Simulation summary

Sn2Ge2S5Se3 [Cm]
functional: SCAN
remark: doubtful: it includes the strain energy of another functional's geometry
formation energy referenced to the Cm phases of Sn₄S₅Se₃ and Ge₄S₅Se₃: 7.134 meV per atom

Sn₃GeS₅Se₃ [P1, No. 1]
functional: DFT (PBEsol)
formation energy referenced to the Cm phases of Sn₄S₅Se₃ and Ge₄S₅Se₃: 8.566 meV per atom